First-principles data

vdW-DF-cx gives TaSTe (F-43m) (constrained to the HfSTe lattice) a density of states within about 0.4 eV of the Fermi level of 0.664 states/eV per atom. AM05 gives YRu4Si6 (yttrium ruthenium silicide) (I-42m) (ε_[110] = -3%, uniaxial) a density of states within about 0.4 eV of the Fermi level of 0.360 states/eV per atom. vdW-DF-cx gives Sc6Zn6SnSi2 (scandium zinc tin silicide) (C2/m) a density of states within about 0.4 eV of the Fermi level of 0.691 states/eV per atom. DFT (PBEsol) predicts that Na2VS2F (C2/m) has a density of states within about 0.4 eV of the Fermi level of 0.436 states/eV per atom, a shear modulus (Hill average) of 34.54 GPa, a Young's modulus (Hill average) of 85.45 GPa, a largest spin moment on one atom of 1.417 μB, a Poisson's ratio (Hill average) of 0.237 and a longitudinal speed of sound in a polycrystal of 5.594 km/s. r2SCAN+SOC gives UAuSb2 (uranium gold antimonide) (P4/nmm) a density of states within about 0.4 eV of the Fermi level of 0.721 states/eV per atom, a largest spin moment on one atom of 2.343 μB and a largest orbital moment on one atom, in size of 1.770 μB. rev-vdW-DF2 predicts that Ti4Se5S3 (Pm) has a density of states within about 0.4 eV of the Fermi level of 0.314 states/eV per atom. HSE12 predicts that the Rh-Sn compound RhSn2 (Cmce) (biaxially strained by +2% in the (010) plane) has a density of states within about 0.4 eV of the Fermi level of 0.274 states/eV per atom, an energy relative to the unstrained cell of 10.31 meV/atom and a mean in-plane stress, positive in tension of 3.964 GPa. BEEF-vdW gives the Mn-Co-Ni compound MnCo3Ni12 (P4/mmm) a density of states within about 0.4 eV of the Fermi level of 1.244 states/eV per atom, a spin polarisation near the Fermi level of -64.84 % and a largest spin moment on one atom of 3.295 μB. vdW-DF2 predicts that Hf3TiSe8 (R-3m) (at 4.5 GPa) has a density of states within about 0.4 eV of the Fermi level of 0.193 states/eV per atom. rMS-RPBEl predicts that V5S4Se6 (P3m1) (-2.4% uniaxial strain along [1-100]) has a density of states within about 0.4 eV of the Fermi level of 0.614 states/eV per atom. HISS gives Mo5Ge3 (molybdenum germanide) (I4/mcm) (+1.5% shear, axes [100] and [001]) a density of states within about 0.4 eV of the Fermi level of 0.470 states/eV per atom. DFT (PBEsol) predicts that Cu2GeTe3 (Cc) has a density of states within about 0.4 eV of the Fermi level of 0.248 states/eV per atom. r2SCAN meta-GGA gives V3WSi2C6 (P3m1) (8% unlike-species pairs, P3m1 ordering) (remark: doubtful: the average over energy may be far from the value at the Fermi level itself, and can even change the other way) a density of states within about 0.4 eV of the Fermi level of 0.469 states/eV per atom. SG4 gives LaY2ScP4 (P2/m) a density of states within about 0.4 eV of the Fermi level of 0.148 states/eV per atom. HSE06 hybrid DFT predicts that the Au-Zn-Cu compound Au9Zn2Cu (Cmmm) has a density of states within about 0.4 eV of the Fermi level of 0.241 states/eV per atom. HISS gives Ga8C4S2TeSe (Imm2) (constrained to the Sc8C4S2TeSe lattice) a density of states within about 0.4 eV of the Fermi level of 0.122 states/eV per atom.